DFT results

- SiGe (space group P4122), (001) surface, 12.5 Å film, hydrogen-capped: HISS electron affinity (EA) 3.46 eV
- (100) CuNb2O6 surface (space group P-1), 7.3 Å film: HLE16 (remark: not the ground state) electron affinity (EA) 7.99 eV
- ScInS3 (space group P21/m), sheet, 1 layer: vdW-DF2 electron affinity (EA) 4.87 eV
- MgBiS2Br, (100) film, about 13 Å thick (on the ordered crystal's own axes), with La for the outermost Bi: PBEsol electron affinity (EA) 2.16 eV